We ran DFT (r2SCAN) on Na₄CrTi₃S₈ in R3m and found that its occupation n_3d per Cr atom is 4.7, its occupied Cr 3d band center relative to the valence band maximum is -3.34 eV, its occupation n_3d per Ti atom is 2.7, its occupied Ti 3d band center relative to the valence band maximum is -2.80 eV, its occupation n_3p per S atom is 4.9 and its occupied S 3p band center relative to the valence band maximum is -3.76 eV.
We ran DFT (r2SCAN) on TiCrC2 in P63/mmc and found that its occupation n_3d per Ti atom is 2.8, its barycentre of the filled part of the Ti 3d band referenced to the Fermi energy is -3.92 eV, its occupation n_3d per Cr atom is 5.0, its barycentre of the filled part of the Cr 3d band referenced to the Fermi energy is -3.13 eV, its occupation n_2p per C atom is 3.2 and its barycentre of the filled part of the C 2p band referenced to the Fermi energy is -4.19 eV.